Simulation summary

| compound | symmetry | system | theory | remark | result |
|---|---|---|---|---|---|
| hydroxylated rutile SnO2(110), with 4.7 terminal OH and 4.7 bridging OH per nm² | - | band of the bend of OH bonded to two Sn (the lower in wavenumber of 2 such; 6 modes per cell), 1.3 nm² cell | PBEsol | not checked against measurements; rough, from few k-points | IR band intensity per simulation cell (sum over both field directions parallel to the surface) 1100 km/mol |
| α-cristobalite SiO2(101) with a single-silanol density of 4.9 nm⁻² | - | band of the Si-O stretch of OH bonded to Si (mixed with the motion of the slab's own bonds; one mode per cell) at the reacting site after the step O-HfCl3* + H2S → O-HfCl2(SH)* + HCl (earlier: HfCl4 binds at O-H and loses Cl as HCl), A_cell = 1.6 nm² | r2SCAN+rVV10 | such values missed their lab check in r2SCAN+rVV10; the product may have lower forms | ν̃_harm 950 cm⁻¹; harmonic wavenumber ν̃ of the deuterated analogue (D instead of H) 956 cm⁻¹ |
| the fcc Cu(111) / about 10 Å of melt-quenched TiN / fcc Cu(111) junction | - | the lowest in energy of 3 small samples, listed from the bottom up, close-packed rows parallel, the two leads aligned | r2SCAN | this method missed its lab check; a learned potential made the glass | rigid work of separation at the weakest rigid cut 2.14 J m-2; relaxed work of separation at the weakest rigid cut 1.60 J m-2; rigid work of separation between the lower Cu and the TiN 2.14 J m-2; rigid W_sep between the TiN and the upper Cu 2.29 J m-2 |
| bare Cu(111) surface | - | reaction Ru(EtCp)2 → C14H17Ru* + H* (by C-H scission; Ru(EtCp)2 = bis(ethylcyclopentadienyl)ruthenium) at a full inhibitor layer of 1,3-dimethylimidazol-2-ylidene (bound by IMe → C5H7N2* + ½ H2; 3.4 per nm²), less one molecule per cell,, slab cell with a surface area of 1.48 nm² | r2SCAN+rVV10 | an unconfirmed saddle | TS bond length of the reacting C–H pair 1.69 Å; TS bond length of the reacting H–Cu pair 1.59 Å; TS bond length of the reacting C–Cu pair 2.19 Å |
| Si-terminated TaSi2(10-12) with an adlayer of CN | - | lateral cell area: 1.53 nm² | rev-vdW-DF2 | not checked against measurements; the surface itself rearranges; may be far too high, as forms that rebuild the surface were set aside | adlayer formation energy per adsorbate at 11.8 nm⁻², from CH4(g), NH3(g) and H2(g) 2.52 eV |
| CH2OH* → CH2* + OH* step on the Si-terminated IrSi(011) surface, indexed with b < a < c | - | - | RPBE//rev-vdW-DF2 | not checked against measurements | reaction energy relative to isolated adsorbed species, without coadsorbate interactions -1.41 eV |
| gaseous LaF | - | name: lanthanum monofluoride | r2SCAN-D4//ωB97X-D3(BJ) | - | adiabatic ionization potential 5.57 eV |
| amorphous InGaZnO4 | - | Ga atom (bonded to 4 O at 1.82 to 1.85 Å), defect-free quenched configuration #6 | LAK on r2SCAN geometries | such values missed their lab check; a learned potential made the glass | ⁷¹Ga C_Q 8.9 MHz |
| *CH3CHCH2 → *CH3CHCH + *H on RuAl(100) (Al-terminated) | - | - | optB88-vdW//rev-vdW-DF2 | the same calculation in rev-vdW-DF2 missed its lab check | intrinsic activation energy of the surface step, from the adsorbed reactant 1.26 eV; transition-state energy relative to the gas-phase reactant 0.30 eV |
| NF3 on H-terminated Si0.5Ge0.5(100)-(2×1), with one H per dimer atom | - | molecular adsorption, coverage 0.82 nm⁻² | HSE06-D3//r2SCAN+rVV10 | not checked against measurements; one random arrangement of the alloy; at best metastable, as a reacted form is lower in r2SCAN+rVV10 | adsorption energy E_ads (negative = exothermic) -0.12 eV |
| amorphous Al2O3 with 7.2 OH/nm² | - | reaction C4H10O3P* + H2 → BuPO3H2 + H* at a full inhibitor layer of butylphosphonic acid (bound by BuPO3H2 + OH* → PC4H10O3* + H2O; 5.4 per nm²), slab cell with a surface area of 1.11 nm² | rev-vdW-DF2//r2SCAN+rVV10 | r2SCAN+rVV10 missed its lab check on layers' densities and losses; one patch of a glass that a learned potential made; the reference surface relaxed to a lower form; the slab has a lower form | reaction energy with the products still adsorbed, referenced to the separated reactants 1.51 eV |
| 5-atom copper cluster adsorbed on the (2×1)-reconstructed Si(100) surface passivated by one OH and one H per dimer, with all OH aligned on one side of the row | - | most stable configuration found, no reaction with the surface | PBEsol | the same calculation in r2SCAN+rVV10 missed its lab check; an atom lies within the surface; rests on an intact structure that is metastable against reacting with the surface | energy per metal atom referenced to the bulk phase of the metal 1.07 eV; average energy per atom needed to remove all atoms of the cluster from the surface to vacuum as free atoms 3.01 eV; reaction energy for dissociation into adsorbed fragments of 3 and 2 atoms 1.08 eV |
| β-Si3N4 | - | substitutional rhodium impurity at the silicon site (Rh_Si), q = +1 | r2SCAN | such values missed their lab check; the frozen core may make Si's shifts 10 to 20% too large | initial-state ΔBE(Si 2p) vs. defect-free crystal (single atom at r = 2.9 Å from defect center) 0.74 eV; ΔEB(Si 2p) relative to the perfect crystal (initial state, mean of 2 atoms 3.0 Å from the defect centre) 0.37 eV; silicon 2p initial-state chemical shift in binding energy, referenced to the perfect lattice and averaged over the 2 atoms in the lower-valued of 2 distinct sets lying 3.1 Å from the centre of the defect 0.40 eV; Si 2p BE(defective) − BE(pristine), initial state only, single atom, higher-valued of 2 kinds of site at 3.1 Å from the defect centre 0.64 eV; ΔEB(Si 2p) relative to the perfect crystal (initial state, mean of 2 atoms 3.2 Å from the defect centre) 0.43 eV |
| reaction SiCH3* + H* → CH4* + Si* on Mo(110) | - | - | harmonic transition-state theory on optB88-vdW//rev-vdW-DF2 | the same calculation in rev-vdW-DF2 missed its lab check on barriers; only an estimate, as no saddle converged | lg(kf/s⁻¹) at 200 °C, site-normalised, unit coverages -4.6; lg(kf/s⁻¹) at 300 °C, site-normalised, unit coverages -1.7; lg(kf/s⁻¹) at 400 °C, site-normalised, unit coverages 0.3; log10 of the site-normalized backward rate constant in s⁻¹ at unit coverages, 300 °C 2.8 |
| the aqueous cleavage of the Si-N bond of Si(NH2)2F-NHSiH3 (a cluster model of silicon nitride) by acid hydrolysis with H3O⁺ | - | no further explicit waters, etchant at 1 mol/L, an alternative to the lowest path found, associative path | r2SCAN-D4/SMD//B3LYP-D4 | this method missed its lab check; with so few waters the separated reactants lie too high, so the etchant seems too reactive; ωB97M-V's Si-N barriers are far below those from measured etch rates | Δ‡G at 25 °C (greatest increase from the reactants or any preceding local minimum) 133.3 kJ mol⁻¹ |
| hydrogenated amorphous carbon (a-C:H) with 36% H (modelled as C96H54) | - | reaction C=C + H2O → C(OH)-CH of one molecule with one C=C bond, at one 1.33 Å bond picked as typical, with the attacked C bonded to 3 C, and the double bond's other C to 3 C at angles of 108° and 125° to the bond | r2SCAN+rVV10 | not checked against measurements; the glass is a bond-switching model | insertion energy of the intact molecule from the gas phase to a site beside the bond in the empty glass -0.19 eV |
| epsilon-TaN | P-62m, no. 189 | structure optimized with r2SCAN | HSE06 + Boltzmann transport with a constant mean free path | not checked against measurements | [ρ(B) − ρ(0)]/ρ(0) (orbital, B ⊥ J, mean of three axes, Bλ = 100 T nm) 0.33 %; [ρ(B) − ρ(0)]/ρ(0) (orbital, B ⊥ J, mean of three axes, Bλ = 1000 T nm) 23 %; longitudinal orbital MR ratio [ρ(B) − ρ(0)]/ρ(0) at Bℓ = 100 T nm, three-axis mean 0.025 %; longitudinal orbital MR ratio [ρ(B) − ρ(0)]/ρ(0) at Bℓ = 1000 T nm, three-axis mean 1.1 % |
| amorphous In-Ga-Zn oxide (In:Ga:Zn = 1:1:4) | - | O atom (bonded to 1 Ga and 3 Zn; 2.96 Å from the defect) at an O vacancy holding one H (charge -1; as H on metal; the missing O was bonded to 1 In and 3 Zn; nearest metals Ga at 1.5 Å, In at 1.8 Å, Zn at 2.5 Å, Zn at 2.6 Å and Zn at 3.3 Å) | LAK on r2SCAN geometries | such values missed their lab check; a learned potential made the glass; metals trap two of the electrons, and in HSE06 such forms are almost never as stable as charge +1; the sign means little, as η is near 1 | NQCC C_Q for ¹⁷O -2.88 MHz |
| substitutional Hf on the Ti site at the 180° domain wall lying in the (100) plane of tetragonal BaTiO3 | - | film lattice parameters a and b pinned to SrTiO3, defect charge 0, on site (0.5, 0.5, 0.5) of the non-polar prototype cell, one defect in every 65 Å² of wall plane | LDA on r2SCAN+rVV10 geometries | not checked against measurements | trapping energy of the defect at the domain wall, positive if attractive 0.024 eV; unsigned energy difference of the defect between the two domains 0.000 eV |
| NH3 on fluorinated r-GeO2(110) with terminal and bridging F densities of 5.6 and 5.6 nm⁻² | - | molecular adsorption, coverage 0.93 nm⁻² | rev-vdW-DF2//r2SCAN+rVV10 | not checked against measurements; depends on the slab's thickness | adsorption energy E_ads (negative = exothermic) -0.38 eV |
| bixbyite In2O3 | Ia-3, no. 206 | fluorine at an interstitial site (F_i), charge 0, spin 1/2, about C1 symmetry, nucleus: In with 6 O at 2.11 to 2.24 Å, 4.64 Å from the atom with the most spin | PBEsol on HSE06 geometries | the isotropic part lacks core polarization | ¹¹⁵In isotropic hyperfine constant -35.4 MHz; b(¹¹⁵In) (A∥ = a + 2b) 2.32 MHz |
| O3 on the bare TiN(100) surface | - | molecular adsorption, coverage 0.86 nm⁻² | r2SCAN+rVV10 | at best metastable, as a reacted form is lower in r2SCAN+rVV10 | net Bader charge of the adsorbate -1.21 e; ΔΦ_ads 1.06 eV |
| TiB2 | P6/mmm, no. 191 | one H atom captured by the Ti monovacancy, nearest neighbors of H: 1 B | RPBE on rescaled r2SCAN geometries | not checked against measurements | binding energy Eb between the vacancy and the H interstitial (zero-point vibrations omitted, positive if binding is favourable) 1.13 eV; trapping energy of interstitial hydrogen at the vacancy (positive if trapping is favourable, including r2SCAN zero-point energy) 1.18 eV |
| InAs (F-43m) with Cd on 6.25% of the In sites (1.1×10²¹ cm⁻³) | - | periodic array of neutral dopants, at the undoped r2SCAN+rVV10 lattice, no spin-orbit coupling | TASK on r2SCAN geometries | not checked against measurements | number of valence-band holes per acceptor 1 |